With r2SCAN+D3(BJ)-ATM, we obtain for Be3CdZn3Te7 in R3m an E_f of -0.45 eV per atom. Calculations on In2 Mg1 O6 Si1 in R-3 with SCAN+rVV10 yield an E_f of -2.42 eV per atom. Calculations on Fe4 Nb5 Pd2 Ti1 in I4/mmm with GAM yield an E_f of 0.08 eV per atom. Calculations on Cs2 Pd2 Pt1 Se4 in Fmmm with GGA-PBEsol yield an E_f of -0.73 eV per atom. Calculations on F4 Na2 O1 S1 Te1 in Cm with r²SCAN yield an E_f of -1.92 eV per atom. Calculations on Ba2InSi3 in Cm with BEEF-vdW (remark: doubtful: it includes the strain energy of another functional's geometry) yield an E_f of -0.27 eV per atom. With HSE, we obtain for Ge1 Mg1 S4 Zn2 in Pmm2 an E_f of -0.78 eV per atom. With PBEsol+D3(BJ), we obtain for arsenic trisulfide in Pnma (remark: doubtful: it includes the strain energy of another functional's geometry) an E_f of -0.19 eV per atom. In experiments on As2S3 (phase not stated), the formation enthalpy is -20 kcal/mol (298 K). With GGA-PBEsol, we obtain for Hg1 Li2 Se3 Si1 Te1 in Cm an E_f of -0.64 eV per atom. With GGA-PBEsol, we obtain for As1 Ba2 N1 Sr1 in P4/mmm an E_f of -0.82 eV per atom. Calculations on K1 O3 Zr1 in C2/m with rev-vdW-DF2 yield an E_f of -2.72 eV per atom. With PET-OMAD-S (machine-learned potential), we obtain for Cs2ZrCl6 in P-3m1 an E_f of -2.06 eV per atom. In the lab, Cs2ZrCl6 (Fm-3m) shows a formation enthalpy of -1992 kJ/mol (298 K). Calculations on Al6 Fe1 Mn3 Ni2 in Cmmm with DFT-LDA (remark: doubtful: it includes the strain energy of another functional's geometry) yield an E_f of -0.41 eV per atom. With GGA-PBEsol, we obtain for Mg1 O6 Sc2 Sn1 in R3 an E_f of -2.86 eV per atom. Calculations on Hg3 Mg1 Te4 in P-43m with HSE yield an E_f of -0.46 eV per atom. Calculations on Ag3 K1 Se4 Sn1 in P-43m with PET-OMat-S (machine-learned potential) yield an E_f of -0.34 eV per atom. Calculations on CdZn4Se2Te3 in R3m with GGA-PBEsol yield an E_f of -0.46 eV per atom. With GGA-PBEsol, we obtain for Al3 As5 B1 Ga1 in R3m an E_f of -0.20 eV per atom. Calculations on C5 Mo2 Ti1 W2 in P3m1 with OFR2 yield an E_f of -0.27 eV per atom. Calculations on HfVSi2O7 in C2 with SCAN (remark: doubtful: it includes the strain energy of another functional's geometry) yield an E_f of -3.16 eV per atom. Calculations on Bi1 H6 Li1 in P312 with PET-MAD-S 1.6 (machine-learned potential) yield an E_f of 0.53 eV per atom. With PET-MAD-S 1.6 (machine-learned potential), we obtain for La2 Mg1 N2 in I4/mmm an E_f of -1.23 eV per atom. Calculations on Be2 Cd1 Mg1 Se4 in I-4 with PET-OMat-S (machine-learned potential) yield an E_f of -0.84 eV per atom. Calculations on Cr1 Ta1 in Pm-3m with DFT-LDA yield an E_f of -0.02 eV per atom. Calculations on In1 Na1 Se2 in P-3m1 with BEEF-vdW yield an E_f of -0.80 eV per atom. Calculations on silver tetrachloroaluminate in I-4 with GGA-PBEsol yield an E_f of -1.21 eV per atom. With GGA-PBEsol, we obtain for alpha-quartz germanium dioxide in P3_121 an E_f of -1.66 eV per atom. In the lab, it shows a formation enthalpy of -1.917 eV/atom (hexagonal). Calculations on Zr5Sn in Cmmm with PET-OMat-S (machine-learned potential) yield an E_f of -0.24 eV per atom. With PBEsol+D3, we obtain for Li2Cd2PAs in R3m (remark: doubtful: it includes the strain energy of another functional's geometry) an E_f of -0.48 eV per atom. Calculations on V1 Zn3 in Pm-3m with vdW-DF-cx (remark: doubtful: it includes the strain energy of another functional's geometry) yield an E_f of -0.09 eV per atom. With r2SCAN+SOC, we obtain for In1 Nb1 Pb1 in Cmcm an E_f of 0.18 eV per atom. Calculations on Cu2 P1 S4 in I-42m with GGA-PBEsol yield an E_f of -0.29 eV per atom.